Simulation summary

PBEsol predicts that HfZnLi₂S₄ (P4̄2m) has a ΔH_f of -1.22 eV/atom.